Calculated properties

Q: What does TASK give for Ni substituting for Sc in wolframite-type ScNbO4 in P2/c (1 in 4)?
A: The M_tot per cell is 3.01 μB and the maximum local spin moment is 2.004 μB.

Task: estimate the r2SCAN meta-GGA result for monoclinic Sr₂SnSbP in Cm.
Answer: electron effective mass m* 0.39 m₀

Q: What does DFT (PBEsol) give for silicon replacing gallium (4-fold site) in triclinic In₄Ga₂N₅As in P1 (1/4 substitution)?
A: The ΔE_sub is -0.27 eV.

Q: What does HSE06 hybrid DFT give for Sr2Ni5PdSn in Cm?
A: The average DOS within approximately ±0.4 eV of the Fermi level is 0.389 states/eV per atom and the alloy formation enthalpy from the C2/m parent compounds Sr₂Pd₆Sn and Sr₂Ni₆Sn is 7.109 meV atom⁻¹.

Task: estimate the r2SCAN meta-GGA result for arsenic replacing nitrogen in cubic La₆Sn₂NO in Fm-3m (1/4 substitution).
Answer: unit cell dimension a 10.31 angstrom, mean dopant-site bond length (CN = 6) 2.785 angstrom and ΔV/V (per-atom volumes) 4.294 %

Q: What does r2SCAN+D3(BJ) give for HfZr3S4Se4 in P1?
A: The unit cell dimension a is 3.719 angstrom, the unit-cell edge length b is 6.435 angstrom and the unit-cell parameter c is 12.67 angstrom.

Task: estimate the optB88-vdW result for HfZrAsP in P-3m1.
Answer: average DOS within approximately ±0.4 eV of the Fermi level 0.284 states/eV per atom

Task: estimate the r2SCAN meta-GGA result for the (110) orthorhombic Hf₃ZnO surface in Cmcm (9.6-Å-thick slab).
Answer: nearest-neighbor distance averaged over all atoms 2.313 angstrom, film thickness (nucleus to nucleus) 8.359 angstrom and smallest interatomic separation 2.126 angstrom

Q: What does DFT (PBEsol) give for cadmium replacing indium (6-fold site) in orthorhombic Ba₂In₂O₅ in Pmm2 (dopant: Cd, 25%) (remark: doubtful)?
A: The M_tot per cell is 0.374 μB and the maximum local spin moment is 0.075 μB.

Q: What does DFT (PBEsol) give for the (110) surface of Ag5Al2 in I4/mmm (6.5 Å film)?
A: The work function φ is 4.42 eV.

Task: estimate the r2SCANh result for chlorine replacing fluorine (next to 1 As) in monoclinic CuAsF₅ in C2/c (1/20 substitution) (remark: not the ground state).
Answer: computed energy gap between occupied and unoccupied states 3.069 eV, M_tot per cell 4 μB and maximum local spin moment 0.826 μB

Task: estimate the r2SCAN meta-GGA result for cubic K₃ReH₆ in Fm-3m.
Answer: computed band gap Eg 0.00 eV